[r2SCAN meta-GGA] interstitial F in amorphous InGaZnO4, at a site where it rests at charge -1 as a fluoride ion, with F bonded to Zn at 1.98 Å, Zn at 2.10 Å, Zn at 2.28 Å, Fermi level at the conduction band minimum, against ½F2 (remark: a learned potential made the glass; not checked against measurements; one site in one model): formation energy of the defect in the -1 charge state = -3.25 eV
[HISS] interstitial O in amorphous In-Ga oxide (In:Ga = 1:1), at a site where it rests at charge 0 as a peroxide ion, with O bonded to Ga at 1.91 Å, In at 2.38 Å, and O bonded to In at 2.12 Å, In at 2.13 Å, Fermi level at the conduction band minimum, against ½O2 (remark: a learned potential made the glass; not checked against measurements, and a related check on crystals missed; a single hole may be bound too weakly; one site in one model): formation energy of the defect in the -1 charge state = 0.45 eV
[RPBE//rev-vdW-DF2] NH2NH adsorbed on Ru(0001) precovered with 3.1 Me-amd per nm², 1.59 nm² cell, Me-amd: N,N'-dimethylacetamidinate (remark: the same calculation in rev-vdW-DF2 missed its lab check on clean surfaces): E_form using NH3 gas and H2 gas as references = 2.37 eV
[RPBE//rev-vdW-DF2] CH3CH2O adsorbed on the Mo(110) surface precovered with 1.8 × 10^14 CH2CHCHCH2/cm², 1.12 nm² cell (remark: the same calculation in rev-vdW-DF2 missed its lab check on clean surfaces; the layer has a lower arrangement that the search missed): formation energy relative to CH4(g), H2O(g) and H2(g) = 1.17 eV, adsorption energy difference from the bare surface (positive if weaker) = 0.20 eV
[rev-vdW-DF2] CH2CHCH2 adsorbate on delta-Ni2Si(100) indexed with b < a < c, Ni termination, precovered with Si at 13.4 nm⁻², 1.05 nm² cell (remark: this method missed its lab check on clean surfaces): E_form using CH4 gas and H2 gas as references = 1.67 eV, adsorption energy difference from the bare surface (positive if weaker) = -0.27 eV
[r2SCAN+rVV10//rev-vdW-DF2] AlClI/Ni2Al3(10-11) (Al-terminated) (remark: the same calculation in rev-vdW-DF2 missed its lab check): formation energy w.r.t. Al(s) + HCl(g) + HI(g) + H2(g) = -3.52 eV
[HSE06+D3(BJ)] S vacancy near the a-Al2O3/monolayer-MoS2 interface, 1.5 Å into the monolayer MoS2 from interface 1, at a site bonded to 3 Mo, Fermi level at the VBM of monolayer MoS2, against orthorhombic S8 (remark: one site in one model; not checked against measurements): formation energy, charge state +1 = 3.42 eV, formation energy, charge state 0 = 3.53 eV, formation energy, charge state -2 = 6.99 eV
[HSE06 hybrid DFT] O interstitial near where Al2SiO5 meets the (0001) face of GaN, 1.3 Å into the GaN from interface 2, the N face, (000-1), of GaN against Al2SiO5, bonded to 4 Ga at charge +2, bonded to 3 Ga at charge -2, Fermi level at the VBM of GaN, against O2 molecules (remark: one site in one model; not checked against measurements): formation energy, charge state +1 = -0.43 eV, formation energy, charge state 0 = 0.76 eV